At the r2SCAN level, the (102) surface of NiPt<sub>2</sub>Rh (space group P4/mmm, #123) shows an E<sub>vac</sub> − E<sub>F</sub> of 5.19 eV.
At the r2SCAN level, the (011) surface of BiCLa<sub>3</sub> (space group Pnma, #62) shows an E<sub>vac</sub> − E<sub>F</sub> of 2.15 eV.
According to r²SCAN+rVV10, the (001) surface of Au<sub>2</sub>Cs<sub>2</sub>Cu (space group Cmce, #64) has an E<sub>vac</sub> − E<sub>F</sub> of 2.14 eV.
At the r2SCAN level, the (10-14) surface of CaGa<sub>2</sub>Sb<sub>2</sub> (space group R-3m, #166) shows an E<sub>vac</sub> − E<sub>F</sub> of 3.66 eV.
According to r2SCAN, the (20-1) surface of ZrAsP (space group C2/m) has an E<sub>vac</sub> − E<sub>F</sub> of 5.26 eV.
At the r2SCAN level, the (109) surface of Co<sub>4</sub>Fe<sub>3</sub>Pd<sub>9</sub>V<sub>2</sub> (space group P4/mmm, #123) shows an E<sub>vac</sub> − E<sub>F</sub> of 4.87 eV.
According to r²SCAN+rVV10, the (001) surface of S<sub>2</sub>Ta<sub>3</sub> (space group I4/mmm, #139) has an E<sub>vac</sub> − E<sub>F</sub> of 3.89 eV.
At the r2SCAN level, the (02-21) surface of NiPt3Al6 (space group P-3m1) (no spin) shows an E<sub>vac</sub> − E<sub>F</sub> of 4.43 eV.
At the r2SCAN level, the (0001) surface of N<sub>16</sub>Sc<sub>7</sub>Ta<sub>8</sub> (space group P-3m1, #164) shows an E<sub>vac</sub> − E<sub>F</sub> of 2.90 eV.
According to r2SCAN, the (01-15) surface of Mo<sub>4</sub>Ti<sub>3</sub> (space group R-3m, #166) has an E<sub>vac</sub> − E<sub>F</sub> of 3.60 eV.
At the r2SCAN level, the (110) surface of HfPt<sub>2</sub>Sc (space group Fm-3m, #225) shows an E<sub>vac</sub> − E<sub>F</sub> of 3.75 eV.
At the r2SCAN level, the (101) surface of LaPd<sub>3</sub>Si (space group P4/nmm, #129) shows an E<sub>vac</sub> − E<sub>F</sub> of 3.83 eV.